PW91 predicts that LuNi₂ Laves phase (No. 227) has an electronic DOS in a window of about ±0.2 eV centered on the Fermi energy of 0.674 states/eV per atom.